{"formula": "gaseous GeH4", "case": "name: germane", "xc": "binary-encounter-Bethe (BEB) theory on Hartree-Fock orbitals with an ωB97M-V threshold", "remark": "not checked against measurements", "total ionization cross section at an incident electron energy of 15 eV [Å²]": 0.997, "total ionization cross section at an incident electron energy of 20 eV [Å²]": 2.48, "total ionization cross section at an incident electron energy of 30 eV [Å²]": 4.33, "total ionization cross section at an incident electron energy of 50 eV [Å²]": 5.38, "total ionization cross section at an incident electron energy of 70 eV [Å²]": 5.35, "total ionization cross section at an incident electron energy of 100 eV [Å²]": 4.91}
{"formula": "CCHCHCHCHC adsorbate on Ru(10-11)", "xc": "RPBE//rev-vdW-DF2", "remark": "the same calculation in rev-vdW-DF2 missed its lab check", "E_f (vs. CH4(g), H2(g)) [eV]": 6.45}
{"formula": "Ar–Se pair (neutral atoms, isolated)", "case": "classical trajectories on the repulsive branch of the lowest potential curve found, Se impinging on stationary Ar, laboratory impact energy", "xc": "scalar-relativistic r2SCAN", "remark": "not checked against measurements", "nuclear contribution to the stopping cross section at 298 eV [eV Å²]": 520, "nuclear contribution to the stopping cross section at 893 eV [eV Å²]": 918, "nuclear contribution to the stopping cross section at 2977 eV [eV Å²]": 1480, "nuclear contribution to the stopping cross section at 8931 eV [eV Å²]": 2150}
{"formula": "low-density non-crystalline InGaZnO4 (mass density 4.75 g/cm³)", "case": "Ga atom (neighbours O at 1.81, 1.81 and 1.89 Å; nearest metal Ga at 2.94 Å; 1.81 Å from the defect) with the most spin in its sphere at an O vacancy (charge +1; the missing O was bonded to 1 In and 2 Ga; nearest metals In at 1.8 Å, Ga at 1.8 Å, Ga at 2.8 Å, Ga at 3.2 Å and Zn at 3.6 Å)", "xc": "r2SCAN", "remark": "not checked against measurements; a learned potential made the glass; this method's Ga and In couplings were 30 to 70% too small in two measured radicals; the isotropic part lacks core polarization; this form is never the stable one in HSE06", "isotropic ⁶⁹Ga hyperfine interaction A_iso [MHz]": 1219, "⁶⁹Ga principal HFCC (smallest in magnitude) [MHz]": 1158, "gallium-69 principal hyperfine parameter A of intermediate magnitude [MHz]": 1160, "⁶⁹Ga HFC tensor principal value of greatest magnitude [MHz]": 1337}
{"formula": "bare C54-TiSi2(001) slab", "case": "reaction [C4H9S]* + HfCl4 → Cl* + [C4H9S]HfCl3 at a full inhibitor layer of butanethiol (bound by BuSH → C4H9S* + H*; 5.1 per nm²), less one molecule per cell,, 1.57 nm² periodic slab, gas held at 10 Pa", "xc": "transition-state theory on r2SCAN+rVV10", "remark": "not checked against measurements; from a constrained structure, not a true saddle; the products lie above the transition state; the slab has a lower form; the top may be a constrained point on the way into the layer; with estimated vibrations", "Arrhenius activation energy of the surface reaction starting from the adsorbed state at 250 °C [eV]": 0.41, "log₁₀ of the Arrhenius prefactor for the surface reaction starting from the adsorbed state, in s⁻¹, at 250 °C": 12.1, "log10[k(250 °C)/s⁻¹] for the adsorbed precursor state reacting": 8.1, "log10 of the reaction probability per surface collision at 250 °C": -8.9}
{"formula": "gas-phase reaction Hf(NMe2)4(NMe3) → Hf(NMe2)4 + NMe3", "xc": "ωB97M(2)//PBE0-D3(BJ)", "remark": "not checked against measurements", "bond dissociation enthalpy at 298 K [kJ mol⁻¹]": 44.2}
{"formula": "P-doped silica glass (PSG, atomic P/Si = 1/8, Si32P4O74 supercell)", "case": "reaction P=O + H2O → P(OH)-OH of one molecule with one P=O bond, reaction at one representative 1.45 Å bond, the attacked phosphorus lying 1.45, 1.57, 1.57 and 1.58 Å from its four bonded O atoms, the double-bonded oxygen joined to 1 P", "xc": "r2SCAN on r2SCAN+rVV10 geometries", "remark": "not checked against measurements; the glass is a bond-switching model", "initial-state energy (molecule next to the bond) referenced to the free gas and the bare glass [eV]": -0.30}
{"formula": "SiCl2(CH3)2 adsorbate on W(110)", "xc": "rev-vdW-DF2", "remark": "this method missed its lab check on binding energies", "harmonic-oscillator adsorption free energy at 10 Pa, 200 °C [eV]": 0.54, "harmonic-oscillator adsorption free energy at 10 Pa, 300 °C [eV]": 0.78, "harmonic-oscillator adsorption free energy at 10 Pa, 400 °C [eV]": 1.02}
{"formula": "C", "sg": "Fd-3m", "case": "interstitial Cu, charge +1, no free-carrier scattering, 1e20 defects/cm³", "xc": "PBEsol (partly with r2SCAN force constants) + T-matrix and Boltzmann transport", "remark": "the same calculation in r2SCAN missed its lab check on dopants that give free carriers; may not be converged in the phonon mesh; from a small supercell, whose images affect the defect strongly; rough, as a distortion around the defect is nearly unstable", "lattice thermal conductivity at 300 K with defect scattering from force-constant changes only (defect mass neglected) [W/(m·K)]": 263}
{"formula": "α-Al2O3", "sg": "R-3c", "case": "C on O's site next to interstitial Cu, charge -1, C1 symmetry, local vibrational mode: the 2nd highest of 2", "xc": "RPBE at r2SCAN's lattice", "remark": "its lab check passed, but had no case like this", "vibrational frequency in the harmonic approximation [cm^-1]": 928}
{"formula": "clean Si-Co-Si trilayer-terminated CoSi2(111)", "case": "surface Si atom (bonded to 3 Co and 3 Si, and to F of the adsorbate; level with the adsorbate-free surface's top heavy atom) beside reacted SF6 (split into F3S (on Co) and 3 × F (on Si)), surface coverage 0.91 nm⁻²", "xc": "RPBE ΔSCF on r2SCAN+rVV10 geometries", "remark": "its lab check passed, but had no case like this; other products may be lower", "binding energy Eb of the silicon 2p3/2 level with respect to the Fermi energy after calibration to one experimental line [eV]": 100.22, "Si 2p3/2 binding energy shift relative to the substrate peak [eV]": 0.73}
{"formula": "isolated slab with 8 metal-atom layers built from bulk ferroelectric Pca21 Hf0.5Zr0.5O2 in the (101) orientation", "case": "polar axis: c, ordering: alternate Hf and Zr planes, adsorbate loading per face: 3 H2O per 37 Å²", "xc": "r2SCAN+rVV10", "remark": "not checked against measurements; includes the effect of the field from its faces' net charge; it may have no barrier to the lower form; only metastable", "surface excess stress per side of the slab, parallel to the 5.04 Å cell axis (negative if compressive) [N/m]": -1.00, "excess stress per surface transverse to the 5.04 Å cell edge (positive values tensile) [N/m]": -1.13, "absolute excess shear stress per surface along the 5.04 Å lattice vector [N/m]": 0.68}
{"formula": "reaction Rh(C2H4)(Cp)* → Rh(C2H4)* + (Cp)* on Al/Rh-terminated RhAl(110)", "xc": "rev-vdW-DF2", "TS Rh···C distance (bond cleavage) [Å]": 2.98, "rigid-slab imaginary frequency at the first-order saddle point, given as a positive number [cm^-1]": 83, "net Bader charge of the adsorbate at the transition state [e]": -1.28, "zero-point vibrational energy correction to the forward reaction barrier [eV]": -0.05}
{"formula": "amorphous indium gallium zinc oxide with an atomic ratio of In:Ga:Zn = 3:2:1", "case": "Zn atom (bonded to 5 O; to 4 O without the defect; 2.59 Å from the defect) at interstitial H (charge -1; as a hydroxyl; nearest metals Zn at 2.6 Å, Ga at 2.6 Å, In at 2.8 Å, Ga at 2.9 Å and Zn at 3.3 Å)", "xc": "HSE06 on r2SCAN geometries", "remark": "such values missed their lab check; a learned potential made the glass; metals trap two of the electrons, and in HSE06 such forms are almost never as stable as charge +1; includes a lasting rearrangement of the glass", "⁶⁷Zn quadrupole coupling C_Q (eQV_zz/h) [MHz]": 19.8}
{"formula": "single Mo atom adsorbed on the Cu(110) surface at a biaxial tensile strain of 1.5%", "xc": "r2SCAN+rVV10", "remark": "this method missed its lab check on metal adatoms; the adatom is metastable, as it's lower once it enters or rearranges the surface", "E_ads (vs. isolated atom, negative = bound) [eV]": -3.094}
{"formula": "NiAl", "sg": "Pm-3m", "case": "Rh migration by the vacancy mechanism, on Al's site, paired with a vacancy of Al", "xc": "r2SCAN", "remark": "not checked against measurements; a lower, disordered structure isn't counted; an upper bound; activation energies built on it missed their lab check", "activation energy for migration in three dimensions [eV]": 2.33, "maximum saddle-point energy of the dopant-moving jumps, with the lowest dopant–vacancy pair as zero [eV]": 1.10}